Simulation summary

ordered Si<sub>0.5</sub>Ge<sub>0.5</sub> (space group Pmma), -2% biaxial strain parallel to (010) by HSE06 (remark: doubtful: the step to a band edge, which was taken from another method's bands, may not hold here) -> calculated band gap 0.75 eV; vs expt.: Si0.5Ge0.5 (alloy, amorphous): optical gap 1.43 eV (film, hydrogenated a-Si,Ge:H, about 50 at.% Ge, magnetron sputtered, Tauc plot)
InGa<sub>2</sub>As<sub>3</sub> (space group Imm2), +4.5% strain applied along the [001] axis by r2SCAN+D3(BJ) -> calculated band gap 0.00 eV
ordered Ge<sub>0.5</sub>Si<sub>0.5</sub>O<sub>2</sub> (space group P321), -2.4% equibiaxial strain in (0001), other strain components zero by HSE06@PBE -> calculated band gap 5.99 eV
ordered TiGe<sub>0.5</sub>Si<sub>1.5</sub> (space group Amm2) by PBE -> calculated band gap 0.00 eV